Formula	System	Functional	Remark	Result
Si-doped BP (F-43m, 6.25% of P sites substituted, 2.7×10²¹ cm⁻³)	periodic array of neutral dopants, at the undoped r2SCAN lattice, no spin-orbit coupling	HSE06 on r2SCAN geometries	not checked against measurements	dopant scattering potential for holes (rms matrix element times cell volume, between states 0.98 Å⁻¹ apart and 0.48 eV from the band edge) 89 eV Å³
CdTe (space group F-43m) doped with 4.5×10²⁰ cm⁻³ Sb occupying 3.12% of the Te sublattice	periodic array of neutral dopants, at the undoped r2SCAN+rVV10 lattice, no spin-orbit coupling	LAK on r2SCAN geometries	not checked against measurements	dopant scattering potential for holes (rms matrix element times cell volume, between states 0.48 Å⁻¹ apart and 0.18 eV from the band edge) 150 eV Å³